Simulation summary

HSE06 ΔSCF on r²SCAN geometries predicts that an O atom (neighbours Ga at 1.84 Å (which has 4 O), In at 2.15 Å (5 O), In at 2.16 Å (6 O); 3.11 Å from the defect) at an O vacancy with one H 2.1 Å away (charge -1; as H on metal; the missing O was bonded to 2 In and 1 Ga; the metals nearest to the vacant site are Ga at 1.5 Å, In at 1.7 Å, In at 2.3 Å, Ga at 3.8 Å and In at 3.9 Å) in amorphous indium gallium zinc oxide with an atomic ratio of In:Ga:Zn = 2:1:1 (remark: not checked against measurements; a learned potential made the glass; metals trap two of the electrons, and in HSE06 such forms are almost never as stable as charge +1; without the cell's charged background, about 0.2 eV higher per unit of positive charge) has a core-electron binding energy shift ΔCEBE of O 1s from the O mean in the defect-free film of -0.23 eV.
r²SCAN predicts that B on Si's site near the interface of Si4O5N2 on Si(001) (1.5 Å into the amorphous Si4O5N2 from interface 2, at a site bonded to 1 N + 3 O, Fermi level at the VBM of Si, against α-rhombohedral B and Si) (remark: one site in one model; not checked against measurements) has a formation energy, charge state -1 of 2.17 eV.
binary-encounter-Bethe (BEB) theory on G0W0 levels//ωB97X-D3(BJ) gives gaseous Sn(SiH3)3 (name: tris(silyl)tin) (remark: not checked against measurements) an ionization rate constant K<sub>iz</sub> for Maxwellian electrons at T<sub>e</sub> = 2 eV of 1.1e-15 m³/s, an ionization rate constant K<sub>iz</sub> for Maxwellian electrons at T<sub>e</sub> = 3 eV of 7.3e-15 m³/s, an ionization rate constant K<sub>iz</sub> for Maxwellian electrons at T<sub>e</sub> = 5 eV of 3.9e-14 m³/s and an ionization rate constant K<sub>iz</sub> for Maxwellian electrons at T<sub>e</sub> = 10 eV of 1.7e-13 m³/s.
HSE gives a Ga antisite on the As site neighboring an As vacancy in GaAs (net spin 1 μB at charge 0 and 0 μB at charge -1, in a metastable form at charge -1) a (−1/0) defect level above the top of the valence band of 0.59 eV and a (−1/0) defect level below the bottom of the conduction band of 0.76 eV.